Simulation summary

Q: What does ωB97M-V//ωB97X-D3(BJ) give for gaseous Pd(acac) (name: (acetylacetonato)palladium) (remark: spin-contaminated)?
A: The Pd(4d) character of the hole left by vertical ionisation is 56 %, the O(2p) character of the hole left by vertical ionisation is 34 %, the C(2p) character of the hole left by vertical ionisation is 5 % and the r.m.s. radius of the orbital that loses an electron on vertical ionisation is 1.7 Å.

Task: estimate the ωB97M-V//ωB97X-D3(BJ) result for gaseous Pd(allyl)H (name: (allyl)hydridopalladium).
Answer: Pd(4d) character of the hole left by vertical ionisation 32 %, H(1s) character of the hole left by vertical ionisation 31 %, C(2p) character of the hole left by vertical ionisation 28 %, Pd(5s) character of the hole left by vertical ionisation 4 % and r.m.s. radius of the orbital that loses an electron on vertical ionisation 1.8 Å